CdHgBr2I2 in P-4m2, I-site Se, 1-in-8 replacement
functional: PBE+D3(BJ)
energy of substitution: 1.89 eV

HfZrGe2O8 in I-4m2, Ge-site In (site 1 of 2), 1-in-6 replacement
functional: SevenNet-l3i5+D3(BJ) (machine-learned potential)
energy of substitution: 3.75 eV

fluorite-type lutetium dihydride in Fm-3m, neutral vacancy on the Lu sublattice, 24-atom supercell, H-rich conditions
functional: TPSS
remark: doubtful: it includes the strain energy of another functional's geometry
formation energy: 1.38 eV

strontium hydride bromide (100) in P4/nmm, thickness t = 6.3 Å
functional: PBE+D3
remark: doubtful: it includes the strain energy of another functional's geometry
surface energy γ: 0.65 J/m²

TiTaAl2 in Pmmm
functional: GGA-PBEsol
DOS within ~0.4 eV of E_F: 0.649 states/eV per atom

Cs2ClI (11-20) in R-3m, thickness t = 10.0 Å
functional: DFT-LDA
calculated E_g (direct): 3.603 eV

WMo3Se3S3Te2 in Pm, neutral S-on-Se antisite (site 3 of 3), 24-atom cell
functional: r2SCAN+rVV10
calculated largest spacing between adjacent energy levels near the Fermi level: 0.553 eV
calculated ε(lowest unoccupied) − ε(highest occupied): 0.553 eV

ScInAl2O6 in R3
functional: SevenNet-l3i5 (machine-learned potential)
G_Hill: 91.96 GPa
isotropic Young's modulus in the Voigt–Reuss–Hill (VRH) scheme: 234.5 GPa
max. Γ phonon freq. (computed cell): 671.1 cm-1
ΔE_mix vs. R3c InAlO3 and R3c ScAlO3: 4.036 meV/atom
polycrystalline Poisson's ratio ν (Hill average): 0.275
longitudinal wave velocity of the polycrystalline aggregate: 7.705 km s⁻¹

W2Re2S4TeSe3 in Pm
functional: PBE+D3(BJ)
volume per atom: 19.0 Å^3/atom

BaPbSSe in R3m
functional: rSCAN
m_h* (harmonic average over directions): 0.432 m_0

RuOCl2 in Immm, sheet, 1-layer-thick film
functional: DFT-LDA
remark: doubtful: it includes the strain energy of another functional's geometry
heat of formation: -0.99 eV atom⁻¹

hexagonal tungstic oxide (11-20) in P6/mmm, thickness t = 8.7 Å
functional: GGA-PBEsol
remark: doubtful: it includes the strain energy of another functional's geometry
surface energy γ: 1.33 J/m²

NiRhCuAl (110) in Pmm2, thickness t = 6.4 Å
functional: GGA-PBEsol
surface energy γ: 1.65 J/m²

copper indium disulfide (11-20) in P6_3/mmc, thickness t = 3.9 Å
functional: GGA-PBE
mean nearest-neighbour distance: 2.259 angstrom
distance between the top and bottom atomic planes of the slab: 2.539 angstrom
minimum interatomic distance: 2.167 angstrom

In2SeS in P3m1, sheet, 4L
functional: PBE+D3
m_h* (harmonic average over directions): 2.091 m_0

ScAl3N4 in Cm, Sc-site Mg (site 2 of 2), 1-in-4 replacement
functional: GGA-PBE
calculated largest spacing between adjacent energy levels near the Fermi level: 3.299 eV
calculated ε(lowest unoccupied) − ε(highest occupied): 0.000 eV